DFT results

r2SCAN+rVV10 predicts that Ir_6 cluster on the clean W-terminated WC(0001) surface (unreacted adsorbed state) (remark: this method missed its lab check; a larger cell may hold a lower, longer shape) has an energy of the heaped or upright form less the flat-lying form of 2.80 eV.

HSE06 on r2SCAN geometries predicts that a Ga atom (bonded to 4 O; 3.14 Å from the defect) at an O vacancy holding one H (charge +1; as H on metal; the missing O was bonded to 3 Ga; nearest metals Ga at 1.8 Å, Ga at 2.3 Å, Ga at 2.8 Å, Ga at 3.0 Å and Ga at 3.1 Å) in amorphous phase of In-Ga-Zn-O with 1:4:1 cation stoichiometry (remark: such values missed their lab check; a learned potential made the glass) has a quadrupole coupling C_Q of ⁷¹Ga of 26.6 MHz.

rev-vdW-DF2 predicts that an adlayer of NH on Co/Si-terminated CoSi(100) (1.17 nm² cell) (remark: not checked against measurements; the surface itself rearranges; at best metastable in rev-vdW-DF2) has a mean formation energy per adsorbate (15.4 per nm², against NH3(g) and H2(g)) of 0.48 eV, a mean formation energy per adsorbate (16.2 per nm², against NH3(g) and H2(g)) of 0.51 eV and a mean formation energy per adsorbate (17.1 per nm², against NH3(g) and H2(g)) of 0.55 eV.

HISS predicts that Be on Hf's site in monoclinic HfO2 in P21/c (net spin 0 μB at charge 0 and 1 μB at charge -1, in a metastable form at charge 0) (remark: it has rearranged away from the named sites; the same atoms are lower as another defect; a lower electronic state was found; one charge is never the lowest (negative U); from an extrapolated curve; such values missed their lab check) has a relaxation energy (charge -1, from the geometry of charge 0) of 4.83 eV and a Huang Rhys factor (charge -1, from the geometry of charge 0) of 150.

PBEsol on HSE06 geometries gives a vacancy of Ga in zinc-blende GaP in F-43m (charge -1, spin 1, about C3v symmetry) (remark: such values missed their lab check; not corrected for spin contamination) a zero-field splitting D (spin-spin part only) of 672 MHz and a size of the zero-field splitting E (spin-spin part only) of 0.00 MHz.

harmonic transition-state theory on rev-vdW-DF2 gives H abstraction from N₂H₄* by Me-amd* yielding NH₂NH* and HMe-amd* on the (111) surface of nickel (HMe-amd: N,N'-dimethylacetamidine, Me-amd: N,N'-dimethylacetamidinate) (remark: this method missed its lab check on barriers) a log10 of the forward rate constant in s⁻¹ (200 °C, per site at unit coverages) of 6.4, a log10 of the forward rate constant in s⁻¹ (300 °C, per site at unit coverages) of 7.2, a log10 of the forward rate constant in s⁻¹ (400 °C, per site at unit coverages) of 7.8 and a log10 of the backward rate constant in s⁻¹ (300 °C, per site at unit coverages) of 6.9.

HSE06 ΔSCF on r2SCAN+rVV10 geometries predicts that a C atom (in C4H8O; bonded to 3 H and C) of reacted butanal (inserted into a surface Si-Si bond) on OH/H-terminated Si(100)-(2×1) (one of each per dimer, all OH on the same side of the dimer row) (θ = 0.85 nm⁻²) (remark: not checked against measurements; other products may be lower) has a core-level C 1s binding-energy shift (relative to C bonded to 3 H and C in gaseous butanal) of -1.32 eV.

HSE predicts that Alᵢ in alpha-Si₃N₄ has a distance from the Al atom to its nearest neighbour, N (charge +3) of 1.93 Å, a distance from the Al atom to its nearest neighbour, N (charge +2) of 1.98 Å, a distance from the Al atom to its nearest neighbour, N (charge -2) of 1.83 Å and a distance from the Al atom to its nearest neighbour, N (charge -3) of 1.82 Å.

rev-vdW-DF2 predicts that Ni2 cluster on defective freestanding 1L-MoS₂, with 1 of every 16 top-face S atoms missing (unreacted adsorbed state) (remark: the same calculation in r2SCAN+rVV10 missed its lab check; only one of the forms has an atom in the vacancy) has an energy of the heaped or upright form less the flat-lying form of 2.65 eV.

r²SCAN predicts that Hf₀.₅Zr₀.₅O₂ in the antipolar Pbca structure, dual-substituted on the cation sublattice with 12.5% Lu and 12.5% Nb (fully relaxed Hf₁₂Zr₁₂Lu₄Nb₄O₆₄ supercell, one special quasi-random structure) (remark: not checked against measurements) has a calculated band gap (counting any defect levels) of 3.31 eV.

PBEsol with spin–orbit coupling + Boltzmann transport predicts that fcc Ir(111) roughened by 0.5 monolayer of its own atoms on random lattice sites (mean of 2 samples, 102 Å² surface cell) (remark: the same calculation in r2SCAN missed its lab check) has a diffuseness 1 - p of electron scattering (share of drift momentum lost, 0 if specular) of 0.852 and an added resistivity times thickness per surface of a thick film of 5.31 μΩ cm nm.

HSE06 (partly with r2SCAN force constants) + T-matrix and Boltzmann transport predicts that Sb_{Zn} in wurtzite ZnO in #186 (+3 charge state, 1 × 10²⁰ defects per cm³, excluding scattering by free carriers, isotropic average) (remark: the same calculation in r2SCAN missed its lab check on dopants that give free carriers; the defect's scattering is probably a little low; the change in the bonds probably reaches beyond the atoms calculated) has a lattice thermal conductivity at 200 K of 39.2 W/(m K), a lattice thermal conductivity at 400 K of 21.5 W/(m K) and a lattice thermal conductivity at 600 K of 14.9 W/(m K).

r²SCAN gives an O atom (bonded to 4 In; 2.71 Å from the defect) at an O vacancy holding two H (charge 0; as two H on metals; the missing O was bonded to 4 In; nearest metals In at 1.8 Å, In at 2.4 Å, In at 2.5 Å, In at 3.1 Å and In at 3.7 Å) in amorphous-phase In₂O₃ (remark: such values missed their lab check; a learned potential made the glass) a quadrupole coupling C_Q of ¹⁷O of 2.89 MHz and a field-gradient asymmetry η of 0.82.

scalar-relativistic ωB97M-V predicts that a free pair of neutral chromium and strontium atoms (lowest-energy electronic solution found, head-on encounter, energy as ECM) (remark: not checked against measurements) has a distance of closest approach (at 1 eV) of 2.341 Å, a distance of closest approach (at 3 eV) of 2.012 Å, a distance of closest approach (at 10 eV) of 1.599 Å, a distance of closest approach (at 30 eV) of 1.320 Å, a distance of closest approach (at 100 eV) of 1.041 Å and a distance of closest approach (at 300 eV) of 0.807 Å.

r2SCAN+rVV10 gives zinc blende Al0.67Sc0.33N with Ti on 2.08% of the cation sites and C on 2.08% of the anion sites (stress-free, one quasi-random Al31Sc16TiCN47 cell) (remark: the same calculation in HSE06 missed its lab check) a calculated band gap (counting any defect levels) of 2.66 eV.

PBEsol (partly with r2SCAN force constants) + T-matrix and Boltzmann transport gives Znᵢ in alpha-Al₂O₃ (+2 charge state, 1 × 10²⁰ defects per cm³, excluding scattering by free carriers, isotropic average) (remark: the same calculation in r2SCAN missed its lab check on dopants that give free carriers; the defect's scattering is probably a little low) a lattice thermal conductivity at 300 K (free paths limited by boundaries to 20 nm) of 10.0 W/(m K), a lattice thermal conductivity at 300 K (free paths limited by boundaries to 100 nm) of 15.5 W/(m K) and a lattice thermal conductivity at 300 K (free paths limited by boundaries to 1000 nm) of 22.5 W/(m K).

rev-vdW-DF2 gives ring-C5 adsorbed on Rh(211) (ring-C5: a ring of bare carbon atoms) (remark: this method missed its lab check; the surface itself rearranges) a formation energy (against CH4(g) and H2(g)) of 8.98 eV.

r2SCAN+rVV10 predicts that interfacial Mn in a coherent heterostructure of Cu(111) and two h-BN layers (0.66 nm² of interface per solute atom, surface cell ratio 1:1, relative rotation 0°, residual BN strain 0.7% / 0.7%) (remark: the same calculation in r2SCAN missed its lab check; an idealized interface, with no sites tried inside the BN; includes a transfer of charge that parted faces wouldn't have) has a Rice-Wang change in the work of separation per solute atom (negative if embrittling) (solute on the BN fracture surface) of 3.32 eV and a change in the work of separation per area (solute on the BN fracture surface) of 0.81 J/m².

r2SCAN + transition-state theory with r2SCAN vibrations gives the platinum silicide Pt₂Si in #139 (off-stoichiometric, +0.2 at.% Pt) (remark: this method missed its lab check on diffusion in compounds; a lower path may exist) a Arrhenius activation energy at 300 °C of the net-transport (not tracer) diffusivity of Si (along c) of 3.12 eV, a log10 of the net-transport (not tracer) diffusivity of Si in cm²/s at 100 °C (along c) of -43.9, a log10 of the net-transport (not tracer) diffusivity of Si in cm²/s at 300 °C (along c) of -29.1, a log10 of the net-transport (not tracer) diffusivity of Si in cm²/s at 400 °C (along c) of -25.1, a prefactor of the net-transport (not tracer) diffusivity of Si (along c) of 0.02 cm²/s and an activation volume of the net-transport (not tracer) diffusivity of Si (along c) of 0.57 atomic volumes.

B2GP-PLYP-D3(BJ)//ωB97X-D3(BJ) predicts that the dissociation of SiCl₃I into SiCl₂I and Cl in the gas phase (remark: not checked against measurements) has a bond dissociation energy at 0 K of 4.46 eV.

r2SCAN+rVV10 gives a (101) superlattice of rutile TiO2 and SiO2 (1 and 1 cation planes in turn, stress-free, space group P21, the ideal rutile cell's axes) (remark: not checked against measurements; undoped rutile TiO2 comes out much too soft) a mean polar displacement of Ti along a of 0.000 Å, a mean polar displacement of Ti along b of 0.082 Å and a mean polar displacement of Ti along c of 0.000 Å.

r²SCAN gives a self-supporting film (orientation (111), thickness 1.24 nm) of nickel silicide NiSi₂ in #225 (12 atomic layers, Si termination top and bottom, bulk-truncated d12(Si–Ni) = 0.78 Å) a density of states at the Fermi level of 0.296 states/(eV atom).

transition-state theory with Eckart tunneling on r2SCAN-D4//ωB97X-D3(BJ) gives the gas-phase reaction WCl5 + Si(NH2)(OSiH3)3 → W(NH2)Cl4 + SiCl(OSiH3)3 (second reactant: a molecular model of an amino group on oxide; surface modeled: silicon oxynitride) (remark: not checked against measurements; overstated, as the saddle lies below the reactants; strong spin-orbit coupling is left out) a log10 of the rate constant in cm³ molecule⁻¹ s⁻¹ (100 °C, high-pressure limit) of -17.9, a log10 of the rate constant in cm³ molecule⁻¹ s⁻¹ (200 °C, high-pressure limit) of -17.7, a log10 of the rate constant in cm³ molecule⁻¹ s⁻¹ (300 °C, high-pressure limit) of -17.5 and a log10 of the rate constant in cm³ molecule⁻¹ s⁻¹ (400 °C, high-pressure limit) of -17.4.

r2SCAN+rVV10//rev-vdW-DF2 gives an adlayer of CH3 on Si-terminated tetragonal WSi2(112) (1.24 nm² cell) (remark: not checked against measurements) a mean adsorption energy per adsorbate (negative if bound) (0.8 per nm²) of -2.87 eV, a mean adsorption energy per adsorbate (negative if bound) (3.2 per nm²) of -2.78 eV and a mean adsorption energy per adsorbate (negative if bound) (4.8 per nm²) of -2.70 eV.